Crystal  Symmetry  System  Method  Remark  Result
theta-Al2O3  C2/m  Ga hopping between interstitial positions, path: the lowest for long-range travel along one line, charge +3  r²SCAN  a rival form or path lies close; not checked against measurements  ΔVm (> 0 if the migration barrier rises under compression) -0.6 Å³; slope of migration energy vs. tensile biaxial strain in the (001) plane -42 meV/%; strain derivative of the migration barrier for uniaxial stress along [100] (tensile strain positive) 16 meV/%
Re_2 on monolayer h-BN  -  most stable cluster geometry obtained, surface reaction not included  HSE06+D3(BJ)//r²SCAN+rVV10  the same calculation in r2SCAN+rVV10 missed its lab check  binding energy per atom relative to isolated adatoms (positive = bound) 1.31 eV; E_detach (one atom to an isolated adatom) 2.63 eV; mean adsorption energy per atom relative to free atoms (positive = exothermic) 1.66 eV
HfO4Zr  Pc  Ge substituting for Hf (Ge_Hf), total magnetic moment 1 μB for q = -1 and 0 μB for q = -2  DD-r²SCAN  one charge is never the lowest (negative U); such values missed their lab check  spectral width of the emission at T = 0 K (e⁻ capture, initial q = -1) 0.58 eV
InP  F-43m  As_P substitutional defect at a 30° Shockley partial with In core, Burgers vector 1/6⟨112⟩, line along ⟨110⟩, glide plane (111), core structure: glide set, with its core atoms paired along the line, one defect per 16.7 Å of line  r²SCAN  -  nearest-neighbor distance of As at the dislocation core, charge state 0 2.61 Å; Loewdin partial charge of the arsenic atom at the dislocation core, for overall defect charge 0 -0.27 e; core-centre distance of the minimum-energy site, charge 0 3.6 Å; excess Voronoi volume of its most stable site in the clean dislocation core, for charge state 0 3.9 %
wurtzite AlN  P6_3mc  Zr–S defect pair (Zr_Al–S_N), charge state -1, total spin 1/2, approximate point group C1  HSE  the ground state is unsure  sum of Al atomic spin populations 0.25 electrons; sum of N atomic spin populations 0.20 electrons; sum of S atomic spin populations 0.06 electrons; sum of Zr atomic spin populations 0.49 electrons
4H-CSi  -  C–Ti defect pair (C_i–Ti_Si), 4H polytype, charge +1, spin 1/2, on the quasi-cubic site of Si, about Cs symmetry, nucleus: Ti with 6 C at 1.98 to 2.59 Å, part of the defect, 2.31 Å from the atom with the most spin  r²SCAN on HSE06 geometries  not checked against measurements; this charge is never the stable one  CQ(⁴⁷Ti) 53.7 MHz
O-vacancy defect near the interface between Al2SiO5 and GaN(0001)  -  at 3.0 Å from interface 1 into amorphous Al2SiO5 (GaN (0001), Ga face, against Al2SiO5), site bonded to 1 Al plus 1 Si  TASK  one site in one model; a metastable level in HSE06; the same calculation in HSE06 missed its lab check  thermodynamic charge-state transition energy (+1/0) from the valence band top of GaN 1.22 eV
hydroxylated α-cristobalite SiO2(101) (single silanols, 4.9 OH/nm²)  -  band of the Si-O stretch of OH bonded to Si (mixed with the motion of the slab's own bonds; one mode per cell) at the reacting site after the step O-HfCl3* + H2Se → O-HfCl2(SeH)* + HCl (earlier: HfCl4 binds at O-H and loses Cl as HCl), simulation cell of 1.6 nm²  GGA-PBEsol  the product may have lower forms  average length of the stretching bonds 1.625 Å